{"formula": "LuAlP2", "sg": "P3m1, no. 156", "xc": "PBEsol", "wavenumber of the lowest-lying optical phonon at the Brillouin zone centre (negative if imaginary) [cm-1]": 53.46, "average high-frequency dielectric constant": 8.365, "long-wavelength refractive index n∞ averaged over polarisation directions": 2.892}
{"formula": "Pt3PdGeSi3", "sg": "Pm, no. 6", "xc": "MACE-MPA-0 (machine-learned potential)", "wavenumber of the lowest-lying optical phonon at the Brillouin zone centre (negative if imaginary) [cm-1]": 36.29}
{"formula": "ordered Si0.5Ge0.5", "sg": "P3m1, no. 156", "xc": "GFN1-xTB (tight binding)", "wavenumber of the lowest-lying optical phonon at the Brillouin zone centre (negative if imaginary) [cm-1]": 47.97}
{"formula": "hcp Y", "xc": "PBE", "wavenumber of the lowest-lying optical phonon at the Brillouin zone centre (negative if imaginary) [cm-1]": 83.85}
{"formula": "Cs2Mg5Sn3", "sg": "I4/mmm, no. 139", "xc": "PET-OMAD-S (machine-learned potential)", "wavenumber of the lowest-lying optical phonon at the Brillouin zone centre (negative if imaginary) [cm-1]": -31.32}
{"formula": "SiTiN2F2", "sg": "Cmmm, no. 65", "xc": "LDA", "remark": "doubtful", "wavenumber of the lowest-lying optical phonon at the Brillouin zone centre (negative if imaginary) [cm-1]": -264.2}
{"formula": "PdTiGe", "sg": "P4/nmm, no. 129", "xc": "SevenNet-l3i5 (machine-learned potential)", "wavenumber of the lowest-lying optical phonon at the Brillouin zone centre (negative if imaginary) [cm-1]": 60.04}
{"formula": "YGa2", "sg": "P6/mmm, no. 191", "case": "+1.5% strain applied along the [0001] axis", "xc": "r²SCAN", "remark": "doubtful: two programs disagree under PBEsol", "wavenumber of the lowest-lying optical phonon at the Brillouin zone centre (negative if imaginary) [cm-1]": 27.30}
{"formula": "In3Ga3Al2As8", "sg": "P3m1", "xc": "PET-OMat-S (machine-learned potential)", "wavenumber of the lowest-lying optical phonon at the Brillouin zone centre (negative if imaginary) [cm-1]": 25.70}
{"formula": "ordered AlAs0.5Sb0.5", "sg": "P3m1, no. 156", "xc": "PBEsol", "wavenumber of the lowest-lying optical phonon at the Brillouin zone centre (negative if imaginary) [cm-1]": 52.38}
{"formula": "Ru3Sb", "sg": "Pmmn, no. 59", "xc": "PBE", "wavenumber of the lowest-lying optical phonon at the Brillouin zone centre (negative if imaginary) [cm-1]": 84.36}
{"formula": "MnNb2O6", "sg": "P4_2/mnm, no. 136", "xc": "SevenNet-l3i5 (machine-learned potential)", "wavenumber of the lowest-lying optical phonon at the Brillouin zone centre (negative if imaginary) [cm-1]": -83.92}